With r2SCAN+rVV10, we obtain for BaSrTi₂O₆(100) [perovskite (110)] on Gd₂O₃(110) a work of separation (WoS) of 1.48 J m⁻² and a shortest interatomic distance across the interface of 2.25 Å.
With HSE06 with spin–orbit coupling, we obtain for In₀.₁₂₅Ga₀.₈₇₅As₀.₀₆₂₅P₀.₉₃₇₅/Al₀.₅₆₂₅Ga₀.₄₃₇₅As₀.₁₈₇₅P₀.₈₁₂₅ on GaP(001) a CBO (Al₀.₅₆₂₅Ga₀.₄₃₇₅As₀.₁₈₇₅P₀.₈₁₂₅ − In₀.₁₂₅Ga₀.₈₇₅As₀.₀₆₂₅P₀.₉₃₇₅) of -0.300 eV, a VBO (In₀.₁₂₅Ga₀.₈₇₅As₀.₀₆₂₅P₀.₉₃₇₅ − Al₀.₅₆₂₅Ga₀.₄₃₇₅As₀.₁₈₇₅P₀.₈₁₂₅) of 0.297 eV, a calculated energy gap of In₀.₁₂₅Ga₀.₈₇₅As₀.₀₆₂₅P₀.₉₃₇₅ of 2.047 eV and a calculated energy gap of Al₀.₅₆₂₅Ga₀.₄₃₇₅As₀.₁₈₇₅P₀.₈₁₂₅ of 2.044 eV.
Calculations on Pnma SnS(100) on P21/c Ba3As14(010) with r2SCAN+rVV10 yield a work of separation (WoS) of 0.26 J m⁻², a shortest interatomic distance across the interface of 3.05 Å and an interface dipole potential step ΔV of -0.05 eV.
Calculations on NiB on InGaP2(001) with r2SCAN with HSE06 band edges (remark: this method failed its lab check) yield an electron injection barrier of 0.77 eV and a hole injection barrier of 0.96 eV.
Calculations on Zn0.25Mg0.75Se/Hg0.5Zn0.5Se on InP(001) with HSE06 with spin–orbit coupling yield a CBO (Hg₀.₅Zn₀.₅Se − Zn₀.₂₅Mg₀.₇₅Se) of -1.387 eV, a VBO (Zn₀.₂₅Mg₀.₇₅Se − Hg₀.₅Zn₀.₅Se) of -0.876 eV, a calculated energy gap of Zn₀.₂₅Mg₀.₇₅Se of 3.108 eV and a calculated energy gap of Hg₀.₅Zn₀.₅Se of 0.845 eV.
Calculations on Pd₂B(110) on HgCdO₂(100) with r2SCAN+rVV10 (remark: this method failed a lab check: work of separation) yield a work of separation (WoS) of 1.84 J m⁻².
With r2SCAN+rVV10 with HSE06 band edges, we obtain for TiS₂(0001) on top of BAs(111)B a VBO (TiS₂ − BAs) of 0.11 eV and a CBO (TiS₂ − BAs) of -1.03 eV.
With r2SCAN with HSE06 band edges, we obtain for RuGa on top of In₂AsP(001) (remark: this method failed its lab check) an electron injection barrier of 0.03 eV and a hole injection barrier of 0.72 eV.
Calculations on Ba₂ZrS₄(001) on top of InSe(0001) (P6₃/mmc) with r2SCAN+rVV10 with HSE06 band edges yield a VBO (Ba₂ZrS₄ − InSe) of 0.58 eV and a CBO (Ba₂ZrS₄ − InSe) of 0.82 eV.
Calculations on Se incorporated on Ge or Si sites at the boundary between the Si₀.₅Ge₀.₅ layer and the underlying Si(001) (1.69×10¹⁴/cm²) with HSE06 (remark: the alloy is an ordered stand-in) yield a segregation energy from bulk Si of -0.02 eV, a segregation energy from bulk Si₀.₅Ge₀.₅ of -0.05 eV and a site energy inside Si₀.₅Ge₀.₅ with respect to that inside Si of 0.02 eV.
With r2SCAN with hybrid band edges, we obtain for amorphous TaO₂.₁₄N₀.₂₄ on a GaN substrate (remark: a learned potential made the glass) a valence band offset (hole barrier) of 0.538 eV.
With r2SCAN with HSE06 band edges, we obtain for ErSi on Si(001), with segregated F (remark: this method failed its lab check; 4f levels left out) an electron injection barrier of 0.42 eV and a hole injection barrier of 0.70 eV.
Calculations on MgO(100) on Ru(101̄0) with r2SCAN+rVV10 (remark: an idealized interface; this method failed its lab check) yield an ion-relaxed inverse interfacial capacitance Ci⁻¹ of -1.3 m²/F and a ΔEOT in the static (relaxed-ion) limit of -0.5 Å.
With r2SCAN+rVV10 with HSE06 band edges, we obtain for InGaAs₂(100) [zincblende (110)] on top of Ca₂Ta₂O₇(110) a VBO (InGaAs₂ − Ca₂Ta₂O₇) of 2.57 eV and a CBO (InGaAs₂ − Ca₂Ta₂O₇) of -0.58 eV.
Calculations on amorphous ZrO₂ with a Hf₃Fe metal gate with r2SCAN with HSE06 band edges (remark: a learned potential made the glass; doubtful) yield a hole injection barrier of 4.236 eV.
Calculations on TaB₂(101̄2) on BaHBr(001) with r2SCAN+rVV10 yield a shortest interatomic distance across the interface of 2.80 Å and an interface dipole potential step ΔV of 0.22 eV.
Calculations on Co₂AlSi₂(0001) on Zn(0001) with r2SCAN+rVV10 yield a work of separation (WoS) of 1.52 J m⁻², a shortest interatomic distance across the interface of 2.46 Å and a work function of Co₂AlSi₂ minus that of Zn of 0.90 eV.
With r2SCAN with HSE06 band edges, we obtain for amorphous SiO₂ with an AlMo metal gate (remark: a learned potential made the glass; doubtful) a hole injection barrier of 5.276 eV.
With r2SCAN+rVV10, we obtain for Fm-3m ScS(100) on I-4 ZnIn2Se4(100) a shortest interatomic distance across the interface of 2.71 Å and an interface dipole potential step ΔV of -2.25 eV.
With r2SCAN, we obtain for amorphous ZrO₂ with a crystalline V metal gate, interfacial oxygen 4.5 nm⁻² (remark: a learned potential made the glass) a Φm of the separated electrode of 4.851 eV and a rigid work of separation of 3.739 J m⁻².
With r2SCAN+rVV10, we obtain for Zr₂Si(001) on NdPO₄(001) a shortest interatomic distance across the interface of 2.21 Å and an interface dipole potential step ΔV of 0.74 eV.
With r2SCAN+rVV10 with HSE06 band edges, we obtain for GdGaO₃(001) contacted by PrMg(110) (remark: this method failed a lab check: a barrier's change between two metals on one substrate; 4f levels left out) an electron injection barrier of 2.07 eV and a hole injection barrier of 3.76 eV.
With r2SCAN with HSE06 band edges, we obtain for AuPb₂ on top of diamond(110) (remark: this method failed its lab check) an electron injection barrier of 3.86 eV and a hole injection barrier of 1.44 eV.
With r2SCAN+rVV10 with HSE06 band edges, we obtain for AlInP₂(100) [zincblende (110)] contacted by Bi₂Ru₂O₇(110) (remark: this method failed a lab check: a barrier's change between two metals on one substrate) an electron injection barrier of 1.45 eV and a hole injection barrier of 0.74 eV.